Calculated properties

crystal & space group & method & result & measured \\
\hline
MoTiN₂ & No. 194 & r2SCAN & density 7.27 g/cm³; cohesive energy 6.09 eV/atom; states at Fermi level 0.434 per eV per atom & - \\
Mo₂WNbTa₂N₄ & No. 38 & PBEsol & density 12.89 g/cm³; energy above competing phases 78 meV/atom; states at Fermi level 0.34 per eV per atom & - \\
Al₂CTe & No. 33 & r2SCAN & density 4.30 g/cm³; energy above competing phases 68 meV/atom; cohesive energy 4.56 eV/atom & - \\
MoTe₂ & No. 164 & vdW-DF-cx & density 7.91 g/cm³; energy above competing phases 56 meV/atom; states at Fermi level 0.12 per eV per atom & MoTe2 (P63/mmc): density 7.7 g/cm³ \\
HfIrSn & P-62c & r2SCAN & density 14.33 g/cm³; energy above competing phases 19 meV/atom; cohesive energy 6.36 eV/atom; states at Fermi level 0.40 per eV per atom & - \\
TlSb & No. 221 & r²SCAN+rVV10 & density 9.57 g/cm³; energy above competing phases 215 meV/atom; cohesive energy 2.38 eV/atom; states at Fermi level 0.54 per eV per atom & - \\
Cu₂CeSrO₄ & No. 10 & r²SCAN+U & density 5.08 g/cm³; energy above competing phases 34 meV/atom & - \\
CoO₂ & No. 60 & r2SCAN & density 6.02 g/cm³; energy above competing phases 19 meV/atom; cohesive energy 4.57 eV/atom; states at Fermi level 0.18 per eV per atom & - \\
GeSiN₂ & No. 33 & r2SCAN & density 3.91 g/cm³; energy above competing phases 256 meV/atom; cohesive energy 5.07 eV/atom & - \\
AlCuSi₂As₄ & No. 112 & r2SCAN & density 4.40 g/cm³; energy above competing phases 12 meV/atom; cohesive energy 3.77 eV/atom & - \\
CsRb₂Ta₃O₁₂B₂ & No. 38 & r2SCAN & density 6.50 g/cm³; energy above competing phases 15 meV/atom; cohesive energy 6.45 eV/atom & - \\
BiGeTe₂ & No. 166 & r²SCAN+rVV10 & density 7.64 g/cm³; energy above competing phases 174 meV/atom; cohesive energy 2.92 eV/atom; states at Fermi level 0.51 per eV per atom & - \\
Sc₃Cu₄LuO₄Se₄ & No. 99 & r2SCAN & density 6.51 g/cm³; energy above competing phases 58 meV/atom; cohesive energy 5.37 eV/atom & - \\
CoGeTe & No. 61 & r²SCAN+rVV10 & density 8.18 g/cm³; energy above competing phases 7 meV/atom; cohesive energy 4.01 eV/atom & - \\
Ni2Be & Pnma & r2SCAN & density 7.50 g/cm³; energy above competing phases 56 meV/atom; cohesive energy 4.62 eV/atom; states at Fermi level 0.75 per eV per atom & - \\
Mo₂CaO₄ & No. 62 & r²SCAN+U & density 5.89 g/cm³; energy above competing phases -45 meV/atom & - \\
MnNiBi₂O₆ & No. 14 & r²SCAN+U & density 8.99 g/cm³; energy above competing phases 19 meV/atom & - \\
PbAl2P2Te2S8 & P1 & r²SCAN+rVV10 & density 3.30 g/cm³; cohesive energy 3.67 eV/atom & - \\
Hg₂TeI₂ & No. 19 & r²SCAN+rVV10 & density 6.66 g/cm³; energy above competing phases 43 meV/atom; cohesive energy 1.64 eV/atom & - \\
MoLi₄O₅ & No. 79 & r²SCAN+U & density 3.82 g/cm³; energy above competing phases 33 meV/atom & - \\
BiBO₃ & No. 167 & r2SCAN & density 6.82 g/cm³; cohesive energy 5.37 eV/atom & - \\
Sc4Zr3NbN8 & I4/mmm & r2SCAN & density 5.95 g/cm³; energy above competing phases 40 meV/atom; cohesive energy 6.88 eV/atom; states at Fermi level 0.25 per eV per atom & - \\
Al₄AgSb₃Te₂ & No. 119 & r²SCAN+rVV10 & density 4.68 g/cm³; energy above competing phases 13 meV/atom; cohesive energy 3.44 eV/atom & - \\
MgGa2GeN4 & I-42m & r2SCAN & density 5.27 g/cm³; energy above competing phases 24 meV/atom; cohesive energy 4.47 eV/atom & - \\